{"formula": "bilayer of MoSiGeN4 (N-Si-N-Mo-N-Ge-N from the bottom) on MoSi2N4 midway between AbBcBbA BaAcAaB and AbBcBbA CbBaBbC stacking", "case": "site order bottom to top, uppercase = anion, coherently strained layers", "xc": "rev-vdW-DF2", "remark": "not checked against measurements", "energy relative to AbBcBbA BaAcAaB stacking [meV per unit cell]": 34.79, "interlayer spacing between the facing atomic planes [Å]": 3.087, "electrostatic potential step (vacuum above minus below) [mV]": -572.8}
{"formula": "bilayer of WSiGeN4 (N-Si-N-W-N-Ge-N from the bottom) on WSi2N4 with its upper layer shifted 1/6 of the cell's long diagonal from AbBcBbA AcCbCcA stacking", "case": "sites lettered from the bottom, anions in capitals, strained to a common lattice, AbBcBbA BaAcAaB is at 1/3", "xc": "r2SCAN+rVV10", "remark": "not checked against measurements", "energy relative to AbBcBbA BaAcAaB stacking [meV per unit cell]": 57.05, "interlayer spacing between the facing atomic planes [Å]": 3.223, "electrostatic potential step (vacuum above minus below) [mV]": -553.4}